Simulation summary

PBEsol gives Pt2Zn4InSi (space group P-6m2) (on the lattice of Pt2Zn4AlSi) a DOS near E_F (about ±0.2 eV) of 0.169 states/eV per atom.